Within a learned potential, on a structure that the potential relaxed and DFT didn't, NaCaC3 in I213 is found to have a volume after relaxation with a machine-learning interatomic potential instead of DFT of 15.47 Å³ per atom, an E_f (MLIP energy and geometry, not DFT-relaxed) of -0.004 eV atom⁻¹ and a ML-potential decomposition energy (negative if stable, structure relaxed by the potential and not by DFT) of 115 meV/atom.